DFT results

- Co1 Fe4 Si1, (101) surface slab, approximately 11 Å thick, indexed in the ordered unit cell, with Ni on the outermost Fe sites: DFT-PBEsol computed energy gap 0.0 eV
- monoclinic Cd1 Mg2 Se4 Zn1 (space group No. 8): evGW0@PBEsol computed energy gap 2.4 eV
- La1 Ru1 Sn1, (001) surface slab, approximately 10 Å thick, indexed in the ordered unit cell, with Lu on the outermost La sites: HSEsol computed energy gap 0.0 eV
- TiGa2Al3 (space group P-4m2): DFT-PBEsol computed energy gap 0.0 eV
- monoclinic Hg2 Mg1 Se3 (space group No. 8): DFT-r2SCAN computed energy gap 0.5 eV
- (001)-oriented orthorhombic Na1 P1 surface (space group No. 19), d_slab = 15.1 Å: r2SCAN+rVV10 computed energy gap 1.4 eV
- (11-20)-oriented rhombohedral F6 Ru1 Tl1 surface (space group No. 166), d_slab = 7.7 Å: SCAN+rVV10 computed energy gap 2.0 eV
- (100)-oriented tetragonal Cu2 In1 Pd2 Sn1 surface (space group No. 107), d_slab = 3.8 Å: DFT-PBEsol computed energy gap 0.0 eV